Computed values

a Si vacancy near the SiO2/4H-SiC interface on the polar faces (model 3) (3.2 Å into the 4H-SiC from interface 1, the Si face, (0001), of 4H-SiC against SiO2, at a site bonded to 4 C, Fermi level at the VBM of 4H-SiC, against Si) was studied in HISS (remark: one site in one model; the defect moves or rebonds away from this site; a broken-symmetry spin state; not checked against measurements), where its formation energy, charge state 0 equals 7.83 eV.
Within ωB97M-V/SMD//B3LYP-D4 with no outer waters, aqueous [La(SO4)2(H2O)7]⁻ (capped square antiprismatic, singlet, ligand bound by 2 sulfuryl O; ligand, in any protonation state: sulfate) is found to have an ε_HOMO of -9.749 eV, an energy of the lowest unoccupied molecular orbital (which may be diffuse) of 0.426 eV, a ΔE_solv (continuum model) of -625.1 kJ mol⁻¹ and a molecular dipole moment referenced to the center of mass of 33.04 D.
Zn on Al's site next to Zn on Al's site in wurtzite AlN in P63mc (charge +1, spin 3/2, about Cs symmetry, nucleus: Al with 4 N at 1.87 to 1.91 Å, 1.91 Å from the atom with the most spin, mean of 2 alike, the higher in isotropic coupling's size of 2 such) was studied in HSE06, where its ²⁷Al quadrupolar coupling constant equals 5.42 MHz, its asymmetry of the EFG tensor equals 0.49, its integrated spin magnetization in the atom's Voronoi volume equals -0.003 electrons, its net s-electron spin within the atom's projector augmented-wave sphere equals -0.003 electrons, its local p-channel spin population (PAW-sphere projection) equals -0.003 electrons and its integrated d spin density inside the atomic PAW sphere equals 0.003 electrons.
cyclo-CCCHCH2CHCCHCH_ads at the Pt(111) surface was studied in rev-vdW-DF2 (remark: this method missed its lab check), where its formation energy referenced to gas-phase CH4 and H2 equals 8.42 eV.
Within RPBE on r2SCAN+rVV10 geometries, a shorted capacitor of wurtzite Al0.67Sc0.33N (0001) between Ti-ended TiN(111) electrodes (8 cation planes thick, ordered alloy with zigzag chains of the rarer cation, rock-salt TiN strained to fit the film, abrupt single-domain model, with Pt in place of the metal of the electrode's first plane at its top interface, polarized toward the top interface) (remark: not checked against measurements; the electrode is strained by up to 5.6%; an electrode reconstructed) is found to have a top-interface electron Schottky barrier shift with respect to the unmodified interface of 0.47 eV.
An O atom (bonded to 1 Ga and 3 Zn; 3.10 Å from the defect) at interstitial H (charge -1; as a hydroxyl; nearest metals Zn at 2.5 Å, Zn at 2.5 Å, Zn at 2.7 Å, Ga at 2.8 Å and In at 3.1 Å) in amorphous indium gallium zinc oxide with an atomic ratio of In:Ga:Zn = 1:1:2 was studied in LAK on r2SCAN geometries (remark: such values missed their lab check; a learned potential made the glass; it may ionize in a larger cell; metals trap two of the electrons, and in HSE06 such forms are almost never as stable as charge +1; includes a lasting rearrangement of the glass), where its nuclear quadrupole coupling constant C_Q of ¹⁷O equals -3.30 MHz.
The ligand transfer O* + TaF5 → O-TaF4* + F*, which hands F to a top Zn atom (originally bonded to 3 O) on clean (10-10)-oriented slab of wurtzite ZnO (1.34 nm² supercell) was studied in r2SCAN+rVV10 (remark: the saddle may be that of another motion), where its zero-point energy contribution to the activation energy from the adsorbed state equals -0.02 eV and its ΔZPE‡ (separated reactants → TS) equals 0.01 eV.
Within HSE06 on r2SCAN geometries, a Ga atom (neighbours O at 1.85, 1.86, 1.86 and 1.88 Å; nearest metal Zn at 2.82 Å; 1.75 Å from the defect) at an O vacancy with one H 3.6 Å away (charge 0; as H on metal; the missing O was bonded to 1 In, 2 Ga and 1 Zn; the metals nearest to the vacant site are Ga at 1.8 Å, Zn at 2.7 Å, Ga at 3.0 Å, Ga at 3.4 Å and Ga at 3.7 Å) in a-InGaZnO4 at a low density of 4.75 g/cm³ (remark: not checked against measurements; a learned potential made the glass; this method's Ga and In couplings were 30 to 70% too small in two measured radicals; the isotropic part lacks core polarization; this form is never the stable one in HSE06) is found to have a ⁶⁹Ga Fermi-contact hyperfine constant of 33.8 MHz, a ⁶⁹Ga principal hyperfine coupling (smallest in magnitude) of 31.5 MHz, a principal value of A(⁶⁹Ga) with the second-largest magnitude of 31.9 MHz and a ⁶⁹Ga hyperfine principal value (largest in magnitude) of 38.2 MHz.
A Ga atom (bonded to 5 O; 3.68 Å from the defect) at an O vacancy holding one H (charge -1; as H on metal; the missing O was bonded to 3 Ga; nearest metals Ga at 1.8 Å, Ga at 1.8 Å, Ga at 2.0 Å, Ga at 3.3 Å and Ga at 3.6 Å) in amorphous In-Ga oxide (In:Ga = 1:5) was studied in r²SCAN (remark: such values missed their lab check; a learned potential made the glass; metals trap two of the electrons, and in HSE06 such forms are almost never as stable as charge +1), where its ⁷¹Ga C_Q equals -13.5 MHz and its asymmetry η_Q of the quadrupole coupling tensor equals 0.77.
Within r2SCAN on HSE06 geometries, the Ge_Si–O_C center in 4H-SiC (4H polytype, charge +1, spin 1/2, on the hexagonal site of C and the quasi-cubic site of Si, about Cs symmetry, nucleus: Si with 4 C at 1.87 to 1.89 Å, 3.09 Å from the atom with the most spin, mean of 2 alike) is found to have an integrated spin magnetization in the atom's Voronoi volume of 0.008 electrons.
A Zn atom (bonded to 4 O; 3.58 Å from the defect) at an O vacancy (charge +2; the missing O was bonded to 2 Ga and 1 Zn; nearest metals Zn at 2.8 Å, Ga at 2.9 Å, Ga at 3.0 Å, Zn at 3.0 Å and Ga at 3.3 Å) in amorphous Ga-Zn-O with Ga:Zn = 1:2 was studied in r²SCAN (remark: not checked against measurements; a learned potential made the glass; includes a lasting rearrangement of the glass; without the cell's charged background, about 0.2 eV higher per unit of positive charge; with the core hole its sign may differ), where its Zn 1s binding energy shift in the initial-state approximation, relative to the Zn mean in the pristine film equals 0.36 eV and its ΔE_B(Zn 1s, initial state) with respect to the same site in the defect-free cell equals -0.19 eV.
An N atom (bonded to 2 C and Ta, and to Al of the surface; N-C 1.48 to 1.49 Å, N-Ta 2.44 Å, N-surface Al 1.94 Å) of intact adsorbed Ta(NMe2)5 on Al2O3(0001) (α phase, clean surface) (adsorbate coverage of 0.73 per nm²) was studied in PBEsol ΔSCF on r2SCAN+rVV10 geometries (remark: its lab check passed, but had no case like this; partly dissociated, with a bond stretched by over 18%; at best metastable, as a reacted form is lower), where its N 1s core ionization energy (relative to the vacuum level of the surface with no adsorbate, calibrated using one experimental peak) equals 403.59 eV.